Computed values

surface step WCl$_{5}$* + Al* → WCl$_{4}$* + AlCl* on the (110) face of tungsten by RPBE//rev-vdW-DF2 (remark: only an estimate, as no saddle converged) -> activation barrier from the separately adsorbed reactants 0.08 eV
C15 LuNi$_{2}$, r2SCAN-optimized geometry by HSE06 + Boltzmann transport with a constant mean free path (remark: not checked against measurements) -> transverse orbital magnetoresistance Δρ/ρ (averaged over three axes, with field times mean free path at 100 T nm) 1.8 %, transverse orbital magnetoresistance Δρ/ρ (averaged over three axes, with field times mean free path at 1000 T nm) 45 %, longitudinal orbital magnetoresistance Δρ/ρ (averaged over three axes, with field times mean free path at 100 T nm) 0.74 %, longitudinal orbital magnetoresistance Δρ/ρ (averaged over three axes, with field times mean free path at 1000 T nm) 16 %
CO on the 2×1 reconstructed Ge(100) surface terminated by one Cl per dimer atom, associative (non-dissociative) adsorption at 0.78 nm⁻² by r2SCAN+rVV10 (remark: not checked against measurements) -> adsorption energy (negative if bound) -0.10 eV
gas-phase dissociative ionization e⁻ + InHEt2 → InEt2 + H⁺ + 2 e⁻ by CCSD(T)//ωB97X-D3(BJ) (remark: not checked against measurements) -> thermochemical threshold energy at 0 K 16.59 eV
LiCaSn (P-6m2), r2SCAN structure by r2SCAN with spin–orbit coupling + Boltzmann transport with a constant mean free path (remark: the same calculation in r2SCAN missed its lab check) -> ordinary weak-field Hall coefficient at 295 K (negative if electron-like) (field along a) 15.5 ×10⁻¹⁰ m³/C, ordinary weak-field Hall coefficient at 295 K (negative if electron-like) (field along c) 15.1 ×10⁻¹⁰ m³/C, ordinary weak-field Hall coefficient at 295 K (negative if electron-like) (averaged over directions) 15.4 ×10⁻¹⁰ m³/C
dried amorphous SiO2, with strained, exposed Si and 1.4 free OH per nm², C atom (in C4F6; bonded to 2 F and C) of reacted hexafluorobutadiene (inserted into a surface Si-O bond), coverage 0.69 per nm² by PBEsol ΔSCF on r2SCAN+rVV10 geometries (remark: its lab check passed, but had no case like this; one small patch, and a learned potential made the glass; the surface is metastable, as it has a lower form; other products may be lower) -> core-level C 1s binding energy (from the vacuum level of the adsorbate-free surface, calibrated to one measured line) 295.31 eV
amorphous indium gallium zinc oxide with an atomic ratio of In:Ga:Zn = 3:1:1, O atom (bonded to 2 In and 1 Zn at 1.88 to 2.09 Å), quenched sample no. 2, free of defects by HSE06 on r2SCAN geometries (remark: such values missed their lab check; a learned potential made the glass) -> quadrupole coupling C_Q of ¹⁷O 5.78 MHz
gas-phase EI fragmentation pathway SiCl$_{2}$ + e⁻ → SiCl + Cl⁺ + 2e⁻ by r2SCAN-D4//ωB97X-D3(BJ) (remark: not checked against measurements) -> thermochemical threshold energy at 0 K 17.46 eV
amorphous indium gallium zinc oxide with an atomic ratio of In:Ga:Zn = 3:1:2, In atom (with a share of the trapped electrons; neighbours O at 2.17, 2.19 and 2.24 Å; nearest metal Zn at 3.09 Å; 2.58 Å from the defect) at interstitial H (charge -1; as a hydroxyl; nearest metals Ga at 2.4 Å, In at 2.6 Å, In at 2.7 Å, Zn at 3.3 Å and In at 3.6 Å) by LAK on r2SCAN geometries (remark: such values missed their lab check, which had only other elements; a learned potential made the glass; it may ionize in a larger cell; metals trap two of the electrons, and in HSE06 such forms are almost never as stable as charge +1) -> quadrupole coupling C_Q of ¹¹⁵In -238 MHz, field-gradient asymmetry η 0.55
gas-phase dissociative ionization e⁻ + InBr3(PMe3) → InBr2(PMe3)⁺ + Br + 2 e⁻ by ωB97M-V//ωB97X-D3(BJ) (remark: not checked against measurements) -> thermochemical threshold energy at 0 K 9.68 eV
Y-doped tetragonal (P42/nmc) Hf$_{0.5}$Zr$_{0.5}$O$_{2}$ with Y on 6.25% of cation sites and compensating vacancies on 1.56% of O sites, unstressed, disorder represented by a single Hf$_{15}$Zr$_{15}$Y$_{2}$O$_{63}$ quasirandom cell by r2SCAN (remark: the same calculation in r2SCAN+rVV10 missed its lab check) -> energy relative to the polar Pca21 phase 24.9 meV per formula unit
AlN (wurtzite), Ca content 16.7% and Hf content 16.7% of cation sites, (0001) film, equibiaxial strain +1%, one SQS realization, cell contents Al$_{32}$Ca$_{8}$Hf$_{8}$N$_{48}$ by LDA (remark: not checked against measurements) -> longitudinal sound speed along c at open circuit 7.03 km/s